DFT results

Q: What does HSE06 give for Ba$_{2}$NiZnAs$_{2}$ [P-6m2]?
A: The density of states within about 0.2 eV of the Fermi energy is 0.492 states/eV per atom.

Task: estimate the HSE06 result for Cu$_{2}$Hg$_{2}$Sc$_{2}$TeS$_{5}$ [P1].
Answer: lowest optical phonon frequency at Γ (imaginary shown as negative) 30.06 1/cm

Task: estimate the WC result for PbZn$_{3}$Se$_{2}$Te$_{2}$ [Pm] (remark: doubtful: it includes the strain energy of another functional's geometry).
Answer: enthalpy of formation -0.4 eV atom⁻¹

Task: estimate the HSE06+D3(BJ) result for Al$_{4}$SeS$_{3}$ [Cm] (on the lattice of Ga4SeS3) (remark: without LO-TO splitting).
Answer: highest-frequency Γ mode without LO–TO splitting 505 1/cm

Q: What does HSE06 give for Ni$_{2}$Si$_{3}$ [P6$_{3}$/mmc] (on the lattice of Pt2Si3)?
A: The lowest optical phonon frequency at Γ (imaginary shown as negative) is 44.50 1/cm.

Task: estimate the HSE06 result for Ta3RuN4 [P-6m2].
Answer: calculated bandgap energy 0.0 eV

Task: estimate the HSE06 result for orthorhombic Zn6SeSTe4 [I222, no. 23].
Answer: calculated direct gap E$_{g}$,dir 1.291 eV

Q: What does OFR2 give for YScCu [I4mm]?
A: The calculated bandgap energy is 0.0 eV.

Q: What does r²SCAN+D3(BJ)+SOC give for pyrochlore Lu$_{2}$Ti$_{2}$O$_{7}$?
A: The volume per atom is 11 A^3/atom.

Q: What does r²SCAN+SOC give for Pt$_{2}$B [Pnnm] (remark: doubtful: it includes the strain energy of another functional's geometry)?
A: The enthalpy of formation is -0.2 eV atom⁻¹.

Task: estimate the SG4 result for Y$_{2}$InN [R-3m].
Answer: volume per atom 21 A^3/atom

Q: What does PBEsol+DMFT give for Mn$_{3}$FeRh$_{2}$ [P4/mmm]?
A: The largest persistent d-electron local moment in the paramagnet is 3.789 μB and the maximum instantaneous local moment of a d shell is 3.917 μB.

Task: estimate the HSEsol result for ordered Fe3Al0.5Ga0.5Si2 [I4/mmm, no. 139] (+1.5% uniaxial strain along [001]).
Answer: density of states within about 0.4 eV of the Fermi energy 0.187 states/eV per atom, energy difference ΔE with respect to the unstrained lattice 3.015 meV atom⁻¹ and uniaxial stress (tension positive) 6.205 GPa

Task: estimate the HSE12s result for Y$_{2}$C electride [R-3m].
Answer: calculated bandgap energy 0.0 eV
In experiments on it, the band gap is 0 eV (metallic, no gap).

Q: What does PBEsol give for Sc$_{4}$BSe$_{3}$ [Cmmm] (remark: without LO-TO splitting)?
A: The highest-frequency Γ mode without LO–TO splitting is 481 1/cm.

Q: What does HISS give for Sc2InGa2N5 [C2/m] (remark: doubtful)?
A: The m$_{h}$* (harmonic average over directions) is 0.491 mₑ.

Q: What does r²SCAN give for AuInS$_{2}$ [R-3m] (+2% uniaxial strain along [0001])?
A: The volume per atom is 24 A^3/atom.

Q: What does mBEEF give for Sc$_{4}$Al$_{2}$CN [P-3m1]?
A: The density of states within about 0.2 eV of the Fermi energy is 0.411 states/eV per atom.

Q: What does LDA give for Cd$_{3}$ZnS$_{3}$Te [Pm]?
A: The lowest optical phonon frequency at Γ (imaginary shown as negative) is 38.86 1/cm.

Q: What does HSE06 give for HfSH$_{2}$ [Pmn2$_{1}$]?
A: The lowest optical phonon frequency at Γ (imaginary shown as negative) is 99.62 1/cm.

Task: estimate the TASK result for Ca$_{2}$ZnO$_{3}$ [Cmc2$_{1}$].
Answer: electron effective mass m* 0.49 mₑ

Task: estimate the SG4 result for Ag$_{2}$CdGeSeTe$_{3}$ [Cm] (+2% uniaxial strain along [100]).
Answer: lowest optical phonon frequency at Γ (imaginary shown as negative) 23.97 1/cm

Q: What does HSE06 give for MgYZn$_{4}$ [P6/mmm]?
A: The density of states within about 0.2 eV of the Fermi energy is 0.371 states/eV per atom.

Task: estimate the PBEsol+D3(BJ) result for In4Al2NSb3As2 [Pm].
Answer: calculated bandgap energy 0.0 eV